Calculated properties

Task: estimate the HSE06 (on a learned potential's structures, which DFT didn't relax again where its forces were small, with any size correction from that potential's own relaxations, and in HSE06's lattice) result for ZnCoF6 (R-3) (remark: here with no correction for the supercell's size).
Answer: activation energy for fluorine migration by the vacancy mechanism along the most favourable path, calculated with HSE06 0.768 eV

Q: What does a search for hops corrected in HSE06 (with a learned potential, which alone relaxed some or all structures) give for CrOF₃ (chromium oxide trifluoride) (P4₁)?
A: The activation energy for fluorine migration by the vacancy mechanism along the most favourable path, calculated with HSE06 is 0.475 eV.

Q: What does HSE06 (on a learned potential's structures, which DFT didn't relax again where its forces were small, with any size correction from that potential's own relaxations, and in HSE06's lattice) give for AgCrF4 (P21/c) (remark: here with no correction for the supercell's size)?
A: The activation energy for fluorine migration by the vacancy mechanism along the most favourable path, calculated with HSE06 is 0.403 eV.

Q: What does a search for hops corrected in HSE06 (with a learned potential, which alone relaxed some or all structures) give for CrF₄Tl (C2/c)?
A: The activation energy for fluorine migration by the vacancy mechanism along the most favourable path, calculated with HSE06 is 0.337 eV.